Simulation summary

## Cu2CdSiSe4 (I-42m)
ensemble Monte Carlo (on r²SCAN's valleys corrected by HSE06) results
drop in electron drift velocity from its peak to its value at twice the peak field: 25 %
electron v_d,max: 1.61 10⁷ cm/s
field required for 90% of maximum electron velocity: 13 kV/cm
electron mobility parallel to the electric field (Monte Carlo): 1300 cm²/(V s)
field E_peak of maximum electron drift velocity: 18 kV/cm
electron ⟨E⟩ at 100 kV/cm: 0.793 eV